1. reaction Ru(Me-amd)2(CO)2* → Ru(Me-amd)2(CO)* + CO* on Ru(0001), Me-amd: N,N'-dimethylacetamidinate: harmonic transition-state theory on rev-vdW-DF2 (remark: this method missed its lab check on barriers; the barrier may be far too high, as the path may not begin at the reactant's lowest pose) base-10 logarithm of the forward reaction rate constant in s⁻¹ at 200 °C 10.2, base-10 logarithm of the forward reaction rate constant in s⁻¹ at 300 °C 10.6, base-10 logarithm of the forward reaction rate constant in s⁻¹ at 400 °C 10.9, lg(k_rev/s⁻¹) at 300 °C, site-normalised, unit coverages 7.5
2. the reaction Mo((CH3)3CN)2Cl2* + H* → Mo((CH3)3CN)2Cl* + HCl* on Mo(110) precovered with 11.4 H per nm², 1.75 nm² cell: harmonic transition-state theory on rev-vdW-DF2 (remark: this method missed its lab check on clean surfaces' barriers; only an estimate, as no saddle converged; may be too fast, as any rise to the separated fragments isn't counted) log10 k_fwd (s⁻¹ per site, unit coverages) at 200 °C -14.6, log10 k_fwd (s⁻¹ per site, unit coverages) at 300 °C -9.5, log10 k_fwd (s⁻¹ per site, unit coverages) at 400 °C -5.9
3. HCOOH* → HCOO* + H* on Ir(111) with 2.5 Me-amd per nm², 1.61 nm² cell, Me-amd: N,N'-dimethylacetamidinate: harmonic transition-state theory on optB88-vdW//rev-vdW-DF2 (remark: the same calculation in rev-vdW-DF2 missed its lab check on clean surfaces' barriers; the barrier may be too high, as the path starts above the reactants' lowest state) base-10 logarithm of the forward reaction rate constant in s⁻¹ at 200 °C 8.2, base-10 logarithm of the forward reaction rate constant in s⁻¹ at 300 °C 8.8, base-10 logarithm of the forward reaction rate constant in s⁻¹ at 400 °C 9.1, lg(k_rev/s⁻¹) at 300 °C, site-normalised, unit coverages 6.2
4. the reaction SiH3OC(CF3)(CHC(CF3)(O))* → SiH2OC(CF3)(CHC(CF3)(O))* + H* on Rh(100): harmonic transition-state theory on rev-vdW-DF2 (remark: this method missed its lab check on barriers; it probably has a faster way to split; the saddle is mainly another motion than the bond's breaking) base-10 logarithm of the forward reaction rate constant in s⁻¹ at 200 °C 12.1, base-10 logarithm of the forward reaction rate constant in s⁻¹ at 300 °C 12.3, base-10 logarithm of the forward reaction rate constant in s⁻¹ at 400 °C 12.4, lg(k_rev/s⁻¹) at 300 °C, site-normalised, unit coverages 1.8, reactive sticking coefficient at 300 °C (log10) 0.0